tetragonal TiTaC2(110) (P4/mmm, no. 123), 8.8 Å thin film by GGA-PBE → electron work function 3.8 eV